When gaseous GeH3(NMe2) (name: (dimethylamino)germane) is calculated with ωB97M-V//ωB97X-D3(BJ), the N(2p) character of the hole left by vertical ionisation is 70 %, the H(1s) character of the hole left by vertical ionisation is 23 % and the root-mean-square (RMS) radius of the orbital from which the electron is removed in vertical ionization is 1.6 Å.
We ran ωB97M-V//ωB97X-D3(BJ) on gaseous SnF4(NHMe2) (name: (dimethylamine)tetrafluorotin) and found that its N(2p) character of the hole left by vertical ionisation is 47 %, its F(2p) character of the hole left by vertical ionisation is 21 %, its H(1s) character of the hole left by vertical ionisation is 16 %, its C(2p) character of the hole left by vertical ionisation is 10 % and its root-mean-square (RMS) radius of the orbital from which the electron is removed in vertical ionization is 1.9 Å.
When gaseous AlH2(NMe2) (name: (dimethylamido)dihydridoaluminium) is calculated with ωB97M-V//ωB97X-D3(BJ), the N(2p) character of the hole left by vertical ionisation is 70 %, the H(1s) character of the hole left by vertical ionisation is 18 %, the Al(3p) character of the hole left by vertical ionisation is 7 % and the root-mean-square (RMS) radius of the orbital from which the electron is removed in vertical ionization is 1.5 Å.
We ran ωB97M-V//ωB97X-D3(BJ) on gaseous GaMe2(NHtBu) (name: (tert-butylamido)dimethylgallium) and found that its N(2p) character of the hole left by vertical ionisation is 76 %, its C(2p) character of the hole left by vertical ionisation is 10 %, its Ga(4p) character of the hole left by vertical ionisation is 7 % and its root-mean-square (RMS) radius of the orbital from which the electron is removed in vertical ionization is 1.5 Å.
We ran ωB97M-V//ωB97X-D3(BJ) on gaseous ZnMe(NEtMe) (name: (ethylmethylamido)(methyl)zinc) and found that its N(2p) character of the hole left by vertical ionisation is 75 %, its H(1s) character of the hole left by vertical ionisation is 18 % and its root-mean-square (RMS) radius of the orbital from which the electron is removed in vertical ionization is 1.5 Å.
We ran ωB97M-V//ωB97X-D3(BJ) on gaseous SiH3(Me-amd) (name: (N,N'-dimethylacetamidinato)silane) and found that its N(2p) character of the hole left by vertical ionisation is 81 %, its H(1s) character of the hole left by vertical ionisation is 13 %, its C(2p) character of the hole left by vertical ionisation is 5 % and its root-mean-square (RMS) radius of the orbital from which the electron is removed in vertical ionization is 1.8 Å.
When gaseous Zn(Me-amd)2 (name: bis(N,N'-dimethylacetamidinato)zinc) is calculated with ωB97M-V//ωB97X-D3(BJ), the N(2p) character of the hole left by vertical ionisation is 87 %, the H(1s) character of the hole left by vertical ionisation is 10 % and the root-mean-square (RMS) radius of the orbital from which the electron is removed in vertical ionization is 1.8 Å.
When gaseous InH2(NEt2) (name: (diethylamido)dihydridoindium) is calculated with ωB97M-V//ωB97X-D3(BJ), the N(2p) character of the hole left by vertical ionisation is 71 %, the H(1s) character of the hole left by vertical ionisation is 13 %, the In(5p) character of the hole left by vertical ionisation is 7 %, the C(2p) character of the hole left by vertical ionisation is 6 % and the root-mean-square (RMS) radius of the orbital from which the electron is removed in vertical ionization is 1.6 Å.
We ran ωB97M-V//ωB97X-D3(BJ) on gaseous MoCl5(NHtBu) (name: (tert-butylamido)pentachloromolybdenum) and found that its N(2p) character of the hole left by vertical ionisation is 41 %, its Cl(3p) character of the hole left by vertical ionisation is 39 %, its Mo(4d) character of the hole left by vertical ionisation is 9 %, its C(2p) character of the hole left by vertical ionisation is 8 % and its root-mean-square (RMS) radius of the orbital from which the electron is removed in vertical ionization is 2.2 Å.
When gaseous SiMe3(NEtMe) (name: (ethylmethylamino)trimethylsilane) is calculated with ωB97M-V//ωB97X-D3(BJ), the N(2p) character of the hole left by vertical ionisation is 68 %, the C(2p) character of the hole left by vertical ionisation is 15 %, the H(1s) character of the hole left by vertical ionisation is 12 % and the root-mean-square (RMS) radius of the orbital from which the electron is removed in vertical ionization is 1.7 Å.
When gaseous Ti(NCO)(OMe)3 (name: (isocyanato)trimethoxotitanium) is calculated with ωB97M-V//ωB97X-D3(BJ), the N(2p) character of the hole left by vertical ionisation is 47 %, the O(2p) character of the hole left by vertical ionisation is 46 % and the root-mean-square (RMS) radius of the orbital from which the electron is removed in vertical ionization is 2.1 Å.
We ran ωB97M-V//ωB97X-D3(BJ) on gaseous AlMe2(NEt2) (name: (diethylamido)dimethylaluminium) and found that its N(2p) character of the hole left by vertical ionisation is 71 %, its C(2p) character of the hole left by vertical ionisation is 11 %, its H(1s) character of the hole left by vertical ionisation is 8 %, its Al(3p) character of the hole left by vertical ionisation is 6 % and its root-mean-square (RMS) radius of the orbital from which the electron is removed in vertical ionization is 1.6 Å.